tetragonal AlGa$_{6}$ (P4/mmm) by r²SCAN => d$_{NN}$(Ga–Ga) 2.74 Å, minimum Ga–Al interatomic distance 2.81 Å